First-principles data

* alpha-Al2O3, carbon-oxygen pair (C_Al–O_i), charge 0, spin 1/2, about C1 symmetry, nucleus: Al with 6 O at 1.80 to 2.02 Å, 1.86 Å from the atom with the most spin: DD-PBE0 on HSE06 geometries (remark: this charge is never the stable one; the sign means little, as η is near 1) ²⁷Al nuclear quadrupole coupling constant (NQCC) 7.73 MHz
* wurtzite AlN, antisite nitrogen on the aluminum sublattice, charge -2, spin 1, about Cs symmetry, nucleus: Al with 4 N at 1.86 to 1.92 Å, 2.89 Å from the atom with the most spin: HSE ²⁷Al nuclear quadrupole coupling constant (NQCC) 8.29 MHz, EFG asymmetry (V_xx − V_yy)/V_zz 0.37, Voronoi spin population of the atom 0.033 electrons, site-projected net spin of s character (PAW sphere) 0.007 electrons, site-projected net spin of p character (PAW sphere) 0.013 electrons, atomic d spin population ρ_d (PAW sphere) 0.006 electrons